Within r2SCAN, the (41-50) surface of BaPbF6 (R-3) is found to have a surface energy γ of 0.33 J m-2.
monoclinic Pt₆Si₅ (P2₁/m) was studied in r²SCAN, at 300 K with vibrations, where its r2SCAN volume at 300 K including vibrational effects equals 15.44 Å3/atom.